{"formula": "FeOF", "sg": "P41212", "xc": "r²SCAN+U", "formation energy [eV/atom]": -2.09}